First-principles data

Formula & Theory & d(Nb–Br) at the transition state for the bond being cleaved [Å] & TS imaginary mode frequency with a frozen slab (absolute value) [cm^-1] & net charge on the adsorbate at the saddle point (Bader partitioning) [e] & Zero-point energy contribution to the forward activation barrier [eV] \\
\hline
cleavage of bromine from surface-bound NbBr$_{3}$, with NbBr$_{2}$ and Br both staying adsorbed, on NbSi$_{2}$(10$\bar{1}$2) terminated by silicon & rev-vdW-DF2 & 3.38 & 69 & -0.37 & -0.01 \\